According to LAK on r2SCAN geometries, a Ga atom (neighbours O at 1.88, 1.91, 1.93, 1.99 and 1.99 Å; nearest metal In at 2.71 Å; 4.28 Å from the defect) at an O vacancy (charge +1; the missing O was bonded to 3 Ga; nearest metals Ga at 1.7 Å, Ga at 1.9 Å, Ga at 2.6 Å, Ga at 3.4 Å and Zn at 3.4 Å) in In-Ga-Zn oxide (amorphous, 1:2:1 metal atomic ratio) (remark: a learned potential made the glass; this form is never the stable one in HSE06) has a net s spin on the atom (in its PAW sphere) of 0.001 electrons, a net p spin on the atom (in its PAW sphere) of 0.002 electrons and a net d spin on the atom (in its PAW sphere) of 0.001 electrons.